DFT results

Within r²SCAN+rVV10, ZnNiTe (R3m) is found to have a V/N of 19.4 A^3/atom.

The (11$\bar{2}$0) face of Bi$_{3}$ScS$_{6}$ (R$\bar{3}$, no. 148) (Bi-terminated, with S beneath) was studied in r²SCAN+rVV10, where its mean tensile surface stress (τ$_{11}$ + τ$_{22}$)/2 equals 0.4 N/m.